{"compound": "orthorhombic Ge₂Ni₅Y", "space_group": "Immm", "method": "r2SCAN", "real dielectric function ε_1(633 nm)": -7.4, "imaginary part of the dielectric function at 633 nm": 16}
{"compound": "hexagonal Al₃PtSi₂Zr₃", "space_group": "P6̄2m", "method": "r2SCAN", "real dielectric function ε_1(633 nm)": 5.9, "imaginary part of the dielectric function at 633 nm": 25}
{"compound": "tetragonal As₅HfY₄", "space_group": "I4/m", "method": "r2SCAN", "real dielectric function ε_1(633 nm)": 11, "imaginary part of the dielectric function at 633 nm": 9.0}
{"compound": "hexagonal Ga₃Ti₄", "space_group": "P6₃/m", "method": "r2SCAN", "real dielectric function ε_1(633 nm)": 5.3, "imaginary part of the dielectric function at 633 nm": 21}
{"compound": "orthorhombic As₃Ni₂Ti₄", "space_group": "Amm2", "method": "r2SCAN", "real dielectric function ε_1(633 nm)": 2.4, "imaginary part of the dielectric function at 633 nm": 19}
{"compound": "hexagonal AuBaSb", "space_group": "P6̄m2", "method": "r2SCAN+rVV10", "real dielectric function ε_1(633 nm)": 14, "imaginary part of the dielectric function at 633 nm": 26}
{"compound": "orthorhombic InNb₁₂Pd₃", "space_group": "Pmmm", "method": "r2SCAN", "real dielectric function ε_1(633 nm)": -7.7, "imaginary part of the dielectric function at 633 nm": 32}
{"compound": "monoclinic AuIn₂La₂", "space_group": "C2/m", "method": "r2SCAN", "real dielectric function ε_1(633 nm)": -0.10, "imaginary part of the dielectric function at 633 nm": 19}